gaseous CHBr3⁺, doublet, rearranged, cation of: tribromomethane by ωB97X-D3(BJ) -> internuclear separation R(C–H) 1.085 Å, minimum interatomic separation between C and Br 1.860 Å
ordered Hf₀.₅Zr₀.₅O₂ (space group P2₁), As interstitial, atomically ordered alloy by HSE06 (remark: the guest may have taken a host atom's site) -> As–Zr nearest-neighbour bond length for charge -3 2.47 Å
a-Si₃N₄ with 4.3 NH₂/nm² and 4.3 NH/nm², (ethylcyclopentadienyl)(pyrrolyl)ruthenium adsorbed, in-plane cell area 1.16 nm² by transition-state theory on r2SCAN+rVV10 (remark: not checked against measurements; one patch of a glass that a learned potential made; the slab has a lower form) -> Arrhenius activation energy of molecular desorption at 250 °C 0.82 eV, log10 of the frequency factor for molecular desorption in s⁻¹ at 250 °C 17.9, log10 of the rate coefficient for molecular desorption in s⁻¹ at 150 °C 8.1, log10 of the rate coefficient for molecular desorption in s⁻¹ at 250 °C 10.0, log10 of the rate coefficient for molecular desorption in s⁻¹ at 350 °C 11.3, log10 of the rate coefficient for molecular desorption in s⁻¹ at 450 °C 12.1
gaseous AlCpMe2, name: (cyclopentadienyl)dimethylaluminium by ωB97M-V//ωB97X-D3(BJ) (remark: not checked against measurements) -> VIE 8.18 eV, adiabatic IE 7.99 eV
gas-phase reaction Ir(dmae)3 → Ir(dmae)2 + dmae, dmae: 2-dimethylaminoethoxo by r2SCAN-D4//PBE0-D3(BJ) (remark: not checked against measurements; the functionals disagree widely) -> ΔH_diss(298 K) of the bond 182.6 kJ mol⁻¹
wurtzite GaN alloyed with Sc at 16.7% of the cation sites, (0001) film, biaxial strain ε = -1%, one quasi-random cation arrangement in a Ga₄₀Sc₈N₄₈ cell by LDA (remark: not checked against measurements) -> longitudinal wave velocity along the c axis at constant electric displacement 7.71 km s⁻¹
gas-phase dissociative electron attachment e⁻ + SiMe(NH2) → SiMe⁻ + NH2 by B2GP-PLYP-D3(BJ)//ωB97X-D3(BJ) (remark: not checked against measurements) -> E_th (thermochemical, 0 K) 3.72 eV
CHNH(ads) → HCN(ads) + H(ads) on Al-terminated Al₃Ta(110) by optB88-vdW//rev-vdW-DF2 (remark: the same calculation in rev-vdW-DF2 missed its lab check) -> activation energy from the adsorbed reactant 1.53 eV
Cl2 adsorbed on bare Cu2O(111), coverage 0.81 per nm², reacted: split into 2 × Cl (on Cu), 1 Cl-Cl bond opened by RPBE-D3//r2SCAN+rVV10 (remark: not checked against measurements; the gap nearly closes, so it's sensitive to the cell and method; distant slab atoms move, so it may depend on the cell's size; the surface is metastable, as it has a lower form) -> energy change on reactive adsorption of the gas-phase molecule (negative if exothermic) -3.77 eV
NO adsorbed on bare Rh(111), coverage 1.01 per nm², intact by r2SCAN+rVV10 -> deformation energy of the surface 0.17 eV, deformation energy of the adsorbate 0.14 eV, adsorbate-slab interaction energy, excluding deformation energies -3.00 eV, nonlocal dispersion component of E_ads -0.18 eV, change in zero-point energy upon adsorption 0.07 eV, maximum harmonic frequency of the adsorbate 1528 cm-1
amorphous In-Ga-Zn-O (In:Ga:Zn = 4:2:3), In atom (bonded to 6 O at 2.14 to 2.32 Å), pristine, quenched model 1 by LAK on r2SCAN geometries (remark: such values missed their lab check, which had only other elements; a learned potential made the glass) -> quadrupole coupling constant C_Q of ¹¹⁵In 182 MHz
Ga–Cd pair (neutral atoms, isolated), vs. E_cm, classical scattering on the repulsive part of V(r), lowest state found by scalar-relativistic r2SCAN (remark: not checked against measurements) -> transport cross section at 100 eV 4.45 Å², transport cross section at 300 eV 2.86 Å², transport cross section at 1000 eV 1.55 Å², transport cross section at 3000 eV 0.822 Å²
O₂ adsorbate on a bare m-ZrO₂(-111) slab, molecularly adsorbed at 0.75 per nm² by ωB97M-V//r2SCAN+rVV10 (remark: not checked against measurements) -> energy of adsorption, negative when adsorption is favorable -0.25 eV
copper dialuminide (space group I4/mcm), H hopping between interstitial positions, slowest axis, which lies in the (001) plane, without tunneling correction by r2SCAN + harmonic transition-state theory (remark: not checked against measurements; in at least one functional the barrier is too small to resolve; rough, as the barrier is comparable to kT) -> common logarithm of the diffusion constant in m² s⁻¹ at 100 °C -13.2, common logarithm of the diffusion constant in m² s⁻¹ at 400 °C -10.2, common logarithm of the diffusion constant in m² s⁻¹ at 800 °C -8.8, diffusion E_a (local Arrhenius slope, 400 °C) 0.50 eV, log₁₀[D₀/(m² s⁻¹)] at 400 °C -6.5
B1 magnesia, substitutional B on the Mg site, q = +1, B relaxed off-site, no electron–phonon scattering, defect density 1e20 cm⁻³ by HSE06 (partly with r2SCAN force constants) + T-matrix and Boltzmann transport (remark: the same calculation in r2SCAN missed its lab check on dopants that give free carriers; the defect's scattering is probably a little low) -> lattice thermal conductivity at 300 K with defect scattering from force-constant changes only 40.4 W/(m·K)
amorphous In-Zn oxide (In:Zn = 5:1), O atom (bonded to 4 In; 3.53 Å from the defect) at an O vacancy holding one H (charge +1; as H on metal; the missing O was bonded to 3 In; nearest metals In at 2.1 Å, In at 2.3 Å, In at 2.5 Å, In at 3.1 Å and In at 3.2 Å) by r²SCAN (remark: not checked against measurements; a learned potential made the glass; without the cell's charged background, about 0.2 eV higher per unit of positive charge; with the core hole its sign may differ) -> initial-state O 1s binding energy relative to the average for oxygen in the defect-free film 0.59 eV, initial-state O 1s core-level binding energy shift relative to the same atom in the defect-free structure -0.05 eV
anatase TiO2 (space group I41/amd), Al on Ti's site next to a vacancy of O, charge +2, spin 1/2, about C1 symmetry, nucleus: Ti with 6 O at 1.82 to 2.11 Å, 2.11 Å from the atom with the most spin by r2SCAN on HSE06 geometries (remark: the defect's images may have set the spin's place) -> ⁴⁷Ti QCC 19.1 MHz, net unpaired spin inside the atomic Voronoi polyhedron -0.021 electrons
a-InZnO (In:Zn = 1:1), H atom (of a hydroxyl; nearest O at 0.999 and 1.58 Å; its O has Zn at 1.98 Å (which has 5 O), In at 2.24 Å (5 O)) at interstitial H (charge -1; as a hydroxyl; nearest metals Zn at 2.4 Å, Zn at 2.4 Å, Zn at 2.5 Å, In at 2.7 Å and In at 3.0 Å) by LAK on r2SCAN geometries (remark: such values missed their lab check, which had only other elements; a learned potential made the glass; it may ionize in a larger cell; metals trap two of the electrons, and in HSE06 such forms are almost never as stable as charge +1) -> ²H NMR quadrupolar coupling parameter C_Q 0.189 MHz, quadrupolar asymmetry parameter η_Q 0.10
gas-phase reaction WF6 + Si(OCH3)(OSiH3)3 → W(CH3O)F5 + SiF(OSiH3)3, second reactant: a molecular model of a methoxy group; surface modeled: silica by ωB97M-V//ωB97X-D3(BJ) (remark: not checked against measurements; part of the path wasn't followed, so the barrier may be higher) -> enthalpy barrier at 298 K for the singlet channel relative to the free reactants 44.5 kJ mol⁻¹
TiN(001)/m-ZrO₂(010)/TiN(001) stack with 5.5 extra O atoms per nm², O atom (bonded to 1 Al at 1.85 Å and 3 Zr at 2.27 to 2.29 Å; bonded to the added Al; 4.4 Å into the monoclinic ZrO2(010) from the electrode's outer plane) at Al on Zr's site (3.4 Å into the monoclinic ZrO2(010) from the electrode's outer plane) in a stack by PBEsol ΔSCF on r2SCAN geometries (remark: atoms' shifts narrowly missed their lab check; one small model of the interface; includes a wider rearrangement of the stack; atoms move off their sites) -> O 1s core-level shift relative to the same atom in the defect-free structure 0.61 eV, O 1s core-level shift in the initial-state approximation, with respect to the same atom in the absence of the defect 0.31 eV, final-state (screening) contribution to the O 1s binding energy shift relative to the same atom in the defect-free structure 0.30 eV
the gas-phase dissociative electron attachment e⁻ + RuCl → Ru⁻ + Cl by r2SCAN-D4//ωB97X-D3(BJ) (remark: not checked against measurements; includes a large, rough spin-orbit shift; an atom's spin-orbit lowering may be too small) -> E_th (thermochemical, 0 K) 2.92 eV
clean C54 TiSi₂(001) surface, surface Si atom (bonded to 3 Si and 4 Ti, and to C of the adsorbate; 0.1 Å above the adsorbate-free surface's top heavy atom) beside intact adsorbed pyrrole, θ = 0.64 nm⁻² by r2SCAN on r2SCAN+rVV10 geometries (remark: the thin slab distorts; the surface is metastable, as it has a lower form) -> Q_Bader of Si (ground state) 0.08 e, QTAIM charge of Si in the presence of the core hole, including the hole's charge -0.65 e
aqueous-phase acidic hydrolysis of the silicon–nitrogen bond by H₃O⁺ in silicon nitride modeled as the Si(NH₂)₂(OH)-N(SiH₃)₂ cluster, 3 additional explicit water molecules, 1 M etchant, associative mechanism by ωB97M-V/SMD//B3LYP-D4 (remark: this method missed its lab check) -> Gibbs free energy change for forming the third intermediate (adduct) from the isolated reactants at 25 °C -33.7 kJ mol⁻¹, Gibbs free energy change at 25 °C from the separated reactants to transition state 4 (in which 3 H transfers occur) 10.5 kJ mol⁻¹, ΔG(INT4) vs. separated reactants (adduct, 25 °C) -43.6 kJ mol⁻¹, relative Gibbs energy of transition state 5 (Si–N scission, 25 °C, separated reactants = 0) -34.6 kJ mol⁻¹, Gibbs free energy of the product complex relative to the separated reactants at 25 °C -95.7 kJ mol⁻¹
3C-carborundum (space group F-43m), substitutional Au on the Si site by r2SCAN with HSE06 band edges (remark: a further charge may be stable) -> highest thermodynamically stable charge state 1 e, lower end of the stable charge-state range -1 e
Si–Ge bond cleavage in Si(GeH₃)F₂-GeH₃ (a cluster model of SiGe) by HF₂⁻ in aqueous solution, 3 additional explicit water molecules, 1 M etchant, associative mechanism by ωB97M-V/SMD//B3LYP-D4 (remark: this method missed its lab check; B3LYP-D4 and ωB97M-V disagree, so the saddle may be misplaced; ωB97M-V's barriers for Ge and SiGe are far above those from measured etch rates) -> gas-phase electronic contribution to the activation free energy at 25 °C -49.5 kJ mol⁻¹, contribution of implicit solvation to the free energy of activation at 25 °C 11.5 kJ mol⁻¹, ZPE correction to the activation free energy at 25 °C 10.5 kJ mol⁻¹, thermal enthalpy component of the free energy barrier at 25 °C -2.8 kJ mol⁻¹, activation entropy term −TΔS‡ at 25 °C 63.2 kJ mol⁻¹
InP(100)-(2×2), ending in P dimers with one H each, etch step *In + *PH + HF(g) + HF(g) → *In-F + *PH-H + HF(g) (HF splitting its H-F bond over In and PH, with a second HF as the proton's relay), 1.39 nm² cell by transition-state theory on rev-vdW-DF2//r2SCAN+rVV10 (remark: not checked against measurements) -> log10 of the first-order rate constant in s⁻¹ for reaction of the adsorbed reactant at 25 °C 1.0, log10 of the first-order rate constant in s⁻¹ for reaction of the adsorbed reactant at 250 °C 5.9, log10 of the first-order rate constant in s⁻¹ for reaction of the adsorbed reactant at 600 °C 8.5
fcc-Au GB Σ17(223) (symmetric tilt about [1-10]) by r²SCAN -> shortest Au-Au contact 2.79 Å
baddeleyite-type hafnium dioxide, substitutional Fe on the Hf site, charge +2, spin 3, about C1 symmetry, nucleus: O with 1 Fe at 1.80 Å and 2 Hf at 2.16 to 2.18 Å, 1.8 Å from the atom with the most spin by r2SCAN on HSE06 geometries (remark: a lower, rearranged state exists) -> ¹⁷O quadrupole coupling constant -4.20 MHz, net unpaired spin inside the atomic Voronoi polyhedron 0.185 electrons
α-cristobalite SiO₂(101) slab with single (Q3) silanols at a coverage of 4.9 nm⁻², Zn atom (in C2H7HfO3Zn; bonded to 2 O and C) of the adsorbed product of the step Hf-O-H* + ZnEt2 → Hf-O-ZnEt* + C2H6 (earlier: HfCl4 binds at O-H and loses Cl as HCl, then H2O replaces the grafted group's Cl with OH, releasing HCl (three times)), θ = 0.61 nm⁻² by PBEsol ΔSCF on r2SCAN+rVV10 geometries (remark: not checked against measurements; the product may have lower forms) -> core-level Zn 2p3/2 binding-energy shift (relative to Zn bonded to 2 C in gaseous ZnEt2) -0.32 eV
gas-phase reaction SiHCl3 → SiHCl2 + Cl by PBE0-D3(BJ) -> ΔH_diss(298 K) of the bond 449.8 kJ mol⁻¹, entropy of reaction at 298 K and 1 bar 147 J/(mol K)
HCOOH on p(2×1)-O/Mo(110), 0.5 ML O in threefold hollows, molecularly adsorbed at 0.89 per nm² by r2SCAN+rVV10 (remark: at best metastable, as a reacted form is lower in r2SCAN+rVV10) -> total Bader charge summed over the adsorbate atoms, net of nuclear charge 0.00 e, ΔΦ -0.67 eV
pristine wurtzite ZnO(10-10), surface Zn atom (bonded to 3 O, and to N of the adsorbate; level with the adsorbate-free surface's top heavy atom; Zn-O 1.94 to 2.06 Å, Zn-adsorbate N 2.03 Å) beside the adsorbed product of the step Hf(NMe2)4 → Hf(NMe2)3* + NMe2*, θ = 0.75 nm⁻² by PBEsol ΔSCF on r2SCAN+rVV10 geometries (remark: its lab check passed, but had no case like this; its calibration, in a metal, may not carry over; the product may have lower forms) -> Zn 2p3/2 binding energy (referenced to the vacuum level of the adsorbate-free surface, calibrated to one measured line) 1026.49 eV